Compound; System; Theory; Remark; Principal ²⁹Si hyperfine value (smallest in size) [MHz]; Principal ²⁹Si hyperfine value (middle in size) [MHz]; Principal ²⁹Si hyperfine value (largest in size) [MHz]
diamond cubic Si; C_Si-Pt_Si, charge -1, spin 1/2, about Cs symmetry, nucleus: Si with 4 Si at 2.35 to 2.37 Å, 6.02 Å from the atom with the most spin, mean of 2 alike; HSE06; the isotropic part lacks core polarization; -27.0; -27.6; -38.3